crystal & system & method & remark & result \\
\hline
amorphous multicomponent oxide with In, Ga and Zn cations in a mole ratio of 2:1:3 & O atom (bonded to 3 In and 1 Zn; 3.34 Å from the defect) at interstitial H (charge -1; as a hydroxyl; nearest metals In at 2.5 Å, Zn at 2.7 Å, In at 2.8 Å, In at 2.8 Å and In at 3.1 Å) & r2SCAN meta-GGA & not checked against measurements; a learned potential made the glass; it may ionize in a larger cell; metals trap two of the electrons, and in HSE06 such forms are almost never as stable as charge +1; includes a lasting rearrangement of the glass; without the cell's charged background, about 0.2 eV higher per unit of positive charge; with the core hole its sign may differ & initial-state contribution to the O 1s binding energy shift from the average over O atoms in the defect-free film -0.17 eV; ΔE$_{B}$(O 1s, initial state) with respect to the same site in the defect-free cell 0.01 eV \\
hydrogen-covered silicon (001)-2×1 surface with its in-plane lattice parameter changed by +3.0% & reaction PH3(g) + H* → PH2* + H2(g) (exchange with a surface group; the two bonds swap partners) at a surface Si atom, cell cross-section 2.51 nm² parallel to the surface & RPBE//r²SCAN+rVV10 & not checked against measurements & adsorption energy prior to reaction, negative for binding 0.19 eV; reaction energy ΔE, separated reactants → separated products -0.06 eV; E(adsorbed products) − E(separated reactants), before desorption -0.06 eV; E$_{des}$ of the gaseous product -0.01 eV \\